{"formula": "orthorhombic antiperovskite Sr3SiO", "case": "+0.75% [100]/[010] shear strain", "xc": "r2SCAN meta-GGA", "energy relative to the unstrained cell [meV/atom]": 0.176, "shear stress [GPa]": 0.287}
{"formula": "NbPdSi", "sg": "Pnma", "case": "-1.2% biaxial strain in the (010) plane", "xc": "DFT (PBEsol)", "energy relative to the unstrained cell [meV/atom]": 3.255, "mean in-plane stress, positive in tension [GPa]": -3.038}
{"formula": "C20H16Br2", "sg": "P-1", "case": "(001)-plane biaxial strain: +1.5%, cell clamped out of plane", "xc": "r2SCAN+D3(BJ)", "energy relative to the unstrained cell [meV/atom]": 0.273, "mean in-plane stress, positive in tension [GPa]": 0.291}
{"formula": "InTe", "sg": "Fm-3m", "case": "+1% uniaxial strain along [110]", "xc": "PET-MAD-S 1.6 (machine-learned potential)", "energy relative to the unstrained cell [meV/atom]": 0.278, "uniaxial stress, positive in tension [GPa]": 0.303}
{"formula": "K2N2Cl", "sg": "C2/m", "case": "+0.75% uniaxial strain along [100]", "xc": "PET-OMAD-S (machine-learned potential)", "energy relative to the unstrained cell [meV/atom]": 0.080, "uniaxial stress, positive in tension [GPa]": 0.147}
{"formula": "Cu2SnTe3", "sg": "Imm2", "case": "(010) biaxial strain, ε = +1.5%", "xc": "SevenNet-l3i5 (machine-learned potential)", "energy relative to the unstrained cell [meV/atom]": 2.766, "mean in-plane stress, positive in tension [GPa]": 1.003}
{"formula": "digallium pentatelluride (Ga2Te5)", "sg": "Cmc21", "case": "+1.6% strain applied along the [100] axis", "xc": "r2SCAN+D3(BJ)", "energy relative to the unstrained cell [meV/atom]": 1.481, "uniaxial stress, positive in tension [GPa]": 0.928}
{"formula": "FeCo2B", "sg": "Pnma", "case": "+1% biaxial strain in the (100) plane, other dimensions held", "xc": "MACE-MPA-0 (machine-learned potential)", "energy relative to the unstrained cell [meV/atom]": 3.008, "mean in-plane stress, positive in tension [GPa]": 4.944}
{"formula": "niobium diarsenide (NbAs2)", "sg": "C2/m", "case": "(001) biaxial strain, ε = -1.2%", "xc": "PET-OMat-S (machine-learned potential)", "energy relative to the unstrained cell [meV/atom]": 3.865, "mean in-plane stress, positive in tension [GPa]": -2.896}
{"formula": "Ag2HgSiS3Te", "sg": "Cm", "case": "-1% biaxial strain in the (010) plane", "xc": "DFT (PBEsol)", "energy relative to the unstrained cell [meV/atom]": 1.291, "mean in-plane stress, positive in tension [GPa]": -0.856}
{"formula": "Na2AuCoO4", "sg": "Pm", "case": "(100) biaxial strain, ε = +2%", "xc": "CHGNet 0.3.0 (machine-learned potential)", "energy relative to the unstrained cell [meV/atom]": 2.029, "mean in-plane stress, positive in tension [GPa]": 1.085}
{"formula": "BaVNiP2", "sg": "I-4m2", "case": "(001) biaxial strain, ε = -2%", "xc": "MACE-MPA-0 (machine-learned potential)", "energy relative to the unstrained cell [meV/atom]": 6.194, "mean in-plane stress, positive in tension [GPa]": -2.630}